Ti5ZrRaO3N5 (I4/mmm, No. 139) was studied in r²SCAN, where its volume equals 11.8 Å³ per atom.